{"compound": "Na2UO2Cl4", "space_group": "C2/m", "method": "r2SCAN+rVV10", "principal component of the electric field gradient at the oxygen site [×10²¹ V/m²]": 0.92, "asymmetry parameter η of the O EFG tensor": 0.05, "magnitude of CQ(O) [MHz]": 0.567, "highest O NQR frequency [MHz]": 0.170, "principal component of the electric field gradient at the chlorine site [×10²¹ V/m²]": -5.77, "asymmetry parameter η of the Cl EFG tensor": 0.85}